Calculated properties

| Formula | System | Theory | Remark | Result |
|---|---|---|---|---|
| heavily antimony-doped GaN (P63mc, 6.25% of the nitrogen replaced, 2.7×10²¹ dopant atoms/cm³) | neutral dopants on a regular lattice, r2SCAN cell of the dopant-free crystal, SOC off | r2SCAN | not checked against measurements; the valence band edge is ill-defined | calculated band centre of the second-lowest impurity band in the band gap above the VBM 0.85 eV; calculated onset of the second-lowest impurity band in the band gap above the VBM 0.56 eV; calculated second-lowest in-gap impurity-band top, E − E_VBM 2.13 eV; occupancy of the second-lowest band of impurity states in the forbidden gap 100 %; Sb weight of the second-lowest in-gap impurity band 39 %; projection onto Sb's neighbours of the second-lowest in-gap impurity band 20 % |
| SF4 adsorbed on the clean m-HfO2(-111) surface | coverage 0.76 per nm², reacted: split into SF3 (on Hf and O) and F (on Hf), 1 S-F bond opened | HSE06-D3//r²SCAN+rVV10 | not checked against measurements; other products may be lower | energy change on reactive adsorption of the gas-phase molecule (negative if exothermic) -2.86 eV |
| subsurface interstitial O under the Si-terminated NbSi2(10-12) surface | the most weakly bound atom of an adsorbed layer of 9.8 O atoms/nm² (10 per cell), with the others left on the surface, most stable site 2.15 to 4.3 Å deep | rev-vdW-DF2 | the layer reconstructs the surface, and other reconstructions may be lower | O height above the topmost atoms of the clean surface -3.36 Å; O–Si NN distance 1.73 Å; O–Nb NN distance 2.29 Å; r(O···O) to the closest other O in the layer 4.22 Å; q_Bader(O) -1.66 e |
| reconstructed F/NH-containing amorphous Si3N4 with 3.4 nm⁻² of N each substituted by 3 F | reaction N(surface) + 3 HF(g) → 3 F(surface) + NH3(g), 1.16 nm² supercell | RPBE//r²SCAN+rVV10 | not checked against measurements; a rebuilt layer, which a real surface needn't reach; its edge-sharing tetrahedra may be unusually reactive; one patch of a glass that a learned potential made | average ΔE of reaction over the coverage range from 2.6 per nm² to the present coverage -2.54 eV |